DFT results

[HSE06-D3(BJ)//r2SCAN+rVV10] amorphous HfO2 with 6.7×10¹⁴ OH/cm², HfCl4 adsorbed on a full inhibitor layer of 1-hexyne (bound by BuCCH + OH* → C6H9* + H2O; 5.0 per nm²), less one molecule per cell,, cell footprint 1.19 nm² (remark: not checked against measurements; it binds more strongly between the inhibitors; one patch of a glass that a learned potential made): E_ads of the molecule (negative = bound) = -0.69 eV